rhombohedral LaAlO3 (space group R-3c), vacancy of O next to a vacancy of O, in its lowest form at each charge / DD-r2SCAN (remark: rough, as the host's stress is far from linear; not checked against measurements) / lowest principal value of the elastic dipole (positive if it expands the crystal) (charge 0): -4.9 eV / middle principal value of the elastic dipole (positive if it expands the crystal) (charge 0): -4.0 eV / highest principal value of the elastic dipole (positive if it expands the crystal) (charge 0): 0.9 eV
alpha-quartz SiO2 (space group P3221), Al on the Si site neighboring C on the Si site, charge -1, C1 symmetry, local vibrational mode: the highest of 5, mainly a stretch of O-C / DFT-r2SCAN (remark: may lie within the host's longitudinal optical band) / share of the mode's kinetic energy (on the defect's C): 0.41 / share of the mode's kinetic energy (on an O 1.32 Å from the defect's C): 0.29 / angle of the motion from the c axis (for the defect's C): 42 degrees
NiCl adsorbed on Si-terminated NiSi2(111) / r2SCAN+rVV10//rev-vdW-DF2 (remark: the same calculation in rev-vdW-DF2 missed its lab check) / formation energy (against Ni(s), HCl(g) and H2(g)): -1.41 eV
the aqueous equilibrium [Ni(H2O)6]²⁺ + C3H3N2⁻ ⇌ [Ni(C3H4N2)(OH)(H2O)4]⁺ + H2O, ligand, in any protonation state: pyrazole / r2SCAN-D4/SMD//B3LYP-D4 with 12 explicit outer waters (remark: the same calculation in ωB97M-V/SMD missed its lab check; the method's mean absolute error on like measurements is 1.9 log units) / log10 of the binding constant at 25 °C: 10.5
a-Ga-Zn-O (cation ratio Ga:Zn = 2:1), O atom (bonded to 2 Ga and 1 Zn; 2.56 Å from the defect) at an O vacancy (charge +2; the missing O was bonded to 3 Ga; nearest metals Ga at 2.4 Å, Ga at 2.5 Å, Ga at 2.6 Å, Ga at 2.8 Å and Zn at 3.0 Å) / LAK on r2SCAN geometries (remark: such values missed their lab check; a learned potential made the glass; includes a lasting rearrangement of the glass) / quadrupole coupling C_Q of ¹⁷O: 4.88 MHz
zinc blende GaN doped with Hf on 12.5% of cation sites, charge-compensated by cation vacancies on 4.17% of cation sites, no applied stress, one SQS realization with cell contents Ga40Hf6N48 / HSE06 on r2SCAN+rVV10 geometries (remark: this method missed its lab check) / computed band gap (counting any defect levels): 2.55 eV
corundum (Al2O3), Fe in an interstitial position, Δμ_i = 0 for all elements, relative to the elemental phases / DFT-HSE06 (remark: a lower state may be missing; a hybrid suits this metal reservoir poorly; not checked against measurements) / formation energy with Fermi level in mid gap: 5.09 eV / most stable charge with Fermi level in mid gap: 2 e / formation energy with Fermi level at valence band top (charge +4): -5.11 eV / formation energy with Fermi level at valence band top (charge +3): -4.95 eV / formation energy with Fermi level at valence band top (charge +2): -3.02 eV / formation energy with Fermi level at valence band top (charge +1): 1.60 eV
uncovered (110) face of tungsten, surface W atom (bonded to H and 10 W, and to Si of the adsorbate; level with the adsorbate-free surface's top heavy atom) beside reacted SiH2Cl2 (split into SiH2 (on W) and 2 × Cl (on W)), coverage 0.88 × 10¹⁴ cm⁻² / r2SCAN on r2SCAN+rVV10 geometries (remark: other products may be lower) / Bader charge of W (ground state): 0.12 e / Bader charge of W (with the core hole, counting its charge): -0.53 e